Simulation summary

Crystal	Symmetry	Theory	Result
Sc₆Pt₅	Immm	r2SCAN meta-GGA	average Bader charge of Sc 1.63 e; average Bader charge of Pt -1.96 e
antiperovskite Mn₃AgN	-	r2SCAN meta-GGA	average Bader charge of Mn 0.88 e; average Bader charge of Ag -0.95 e; average Bader charge of N -1.68 e
Sr₂RhO₃	Immm	r2SCAN meta-GGA	average Bader charge of Sr 1.56 e; average Bader charge of Rh 0.74 e; average Bader charge of O -1.29 e
Sc₂NiAl₃	P6₃/mmc	r2SCAN meta-GGA	average Bader charge of Sc 1.40 e; average Bader charge of Ni -2.41 e; average Bader charge of Al -0.13 e
Ca₂Ni₃O₈	C2/m	r2SCAN+U	average Bader charge of Ca 1.61 e; average Bader charge of Ni 1.56 e; average Bader charge of O -0.99 e
Ni₂Ga	P3̄m1	r2SCAN meta-GGA	average Bader charge of Ni -0.19 e; average Bader charge of Ga 0.39 e
Sc₃CuGa₂	P3̄m1	r2SCAN meta-GGA	average Bader charge of Sc 1.44 e; average Bader charge of Cu -1.25 e; average Bader charge of Ga -1.54 e
Co(AsF₃)₂(AsF₆)₂	P2₁/c	r2SCAN+U+rVV10	average Bader charge of Co 1.61 e; average Bader charge of As 2.68 e; average Bader charge of F -0.69 e
HfZrP₂	P6₃mc	r2SCAN meta-GGA	average Bader charge of Hf 1.78 e; average Bader charge of Zr 1.70 e; average Bader charge of P -1.74 e
Sr₃ScHf₂As₆	C2/m	r2SCAN+rVV10	average Bader charge of Sr 1.39 e; average Bader charge of Sc 1.69 e; average Bader charge of Hf 1.88 e; average Bader charge of As -1.60 e
Y₂Sn₃	P1̄	r2SCAN meta-GGA	average Bader charge of Y 1.54 e; average Bader charge of Sn -1.02 e
La₂PTe	R3̄m	r2SCAN+rVV10	average Bader charge of La 1.60 e; average Bader charge of P -1.87 e; average Bader charge of Te -1.33 e
SrScZn₂	P4/mmm	r2SCAN meta-GGA	average Bader charge of Sr 1.22 e; average Bader charge of Sc 1.43 e; average Bader charge of Zn -1.33 e
MgZr₂Au₆	C2/m	r2SCAN meta-GGA	average Bader charge of Mg 1.64 e; average Bader charge of Zr 1.83 e; average Bader charge of Au -0.88 e
HfMn₁₀Si₂	Cmcm	r2SCAN meta-GGA	average Bader charge of Hf 1.48 e; average Bader charge of Mn 0.03 e; average Bader charge of Si -0.88 e
C14 TiCr₂	-	r2SCAN meta-GGA	average Bader charge of Ti 1.27 e; average Bader charge of Cr -0.64 e
C₃H₄KN₇O	P2₁	r2SCAN+rVV10	average Bader charge of K 0.87 e; average Bader charge of C 1.06 e; average Bader charge of O -1.27 e; average Bader charge of N -0.68 e; average Bader charge of H 0.49 e
Na₃Tl₃CdCl₈	R3̄m	r2SCAN+rVV10	average Bader charge of Na 0.88 e; average Bader charge of Tl 0.73 e; average Bader charge of Cd 1.21 e; average Bader charge of Cl -0.76 e
K2WO2F4	C2/m	r2SCAN meta-GGA	average Bader charge of K 0.90 e; average Bader charge of W 3.24 e; average Bader charge of O -1.11 e; average Bader charge of F -0.71 e
Sc₂CoNi	P4/mmm	r2SCAN meta-GGA	average Bader charge of Sc 1.46 e; average Bader charge of Co -1.39 e; average Bader charge of Ni -1.53 e
YTi3Fe8	R3m	r2SCAN meta-GGA	average Bader charge of Y 1.44 e; average Bader charge of Ti 1.21 e; average Bader charge of Fe -0.63 e
La₂Ni₃CuAs₄	P4̄m2	r2SCAN meta-GGA	average Bader charge of La 1.58 e; average Bader charge of Ni -0.14 e; average Bader charge of Cu 0.06 e; average Bader charge of As -0.70 e
MgCr₂Ir₃	P4/mmm	r2SCAN meta-GGA	average Bader charge of Mg 1.59 e; average Bader charge of Cr 1.02 e; average Bader charge of Ir -1.21 e
Sr₃Pd₆PtB₂	R3̄m	r2SCAN meta-GGA	average Bader charge of Sr 1.34 e; average Bader charge of Pd -0.51 e; average Bader charge of Pt -1.11 e; average Bader charge of B 0.09 e
Mg₂NiPt	Fm3̄m	r2SCAN meta-GGA	average Bader charge of Mg 1.60 e; average Bader charge of Ni -0.78 e; average Bader charge of Pt -2.42 e
RhCu3	C2/m	r2SCAN meta-GGA	average Bader charge of Rh -0.32 e; average Bader charge of Cu 0.11 e
BaSr₄Ca₃	P4/nmm	r2SCAN meta-GGA	average Bader charge of Ba 0.39 e; average Bader charge of Sr 0.40 e; average Bader charge of Ca -0.66 e
HgSiTe₃	C2/m	r2SCAN+rVV10	average Bader charge of Hg 0.19 e; average Bader charge of Si 0.88 e; average Bader charge of Te -0.36 e
Li₃TlTiS₄	P4̄3m	r2SCAN+rVV10	average Bader charge of Li 0.89 e; average Bader charge of Tl 0.68 e; average Bader charge of Ti 1.75 e; average Bader charge of S -1.27 e
C₁₁H₁₄Cl₂F₄N₂OOs	P1̄	r2SCAN+rVV10	average Bader charge of F -0.68 e
TiNbSbO₆	P1̄	r2SCAN meta-GGA	average Bader charge of Ti 2.36 e; average Bader charge of Nb 2.88 e; average Bader charge of Sb 2.03 e; average Bader charge of O -1.21 e
La₂AgAlSe₅	Cmc2₁	r2SCAN+rVV10	average Bader charge of Ag 0.35 e; average Bader charge of La 1.85 e; average Bader charge of Al 2.21 e; average Bader charge of Se -1.25 e